Simulation summary

* hydroxylated α-cristobalite SiO2(101) (single silanols, 4.9 OH/nm²), band of the O-H stretch of weakly hydrogen-bonded OH bonded to Si (one mode per cell) at the reacting site after the step O-HfCl3* + glycol → O-HfCl2(OCH2CH2OH)* + HCl (earlier: HfCl4 binds at O-H and loses Cl as HCl), 1.6 nm² cell: r2SCAN+rVV10 (remark: such values missed their lab check in r2SCAN+rVV10; the product may have lower forms) harmonic vibrational wavenumber ν̃ 3746 cm⁻¹, harmonic frequency with H replaced by D 2728 cm⁻¹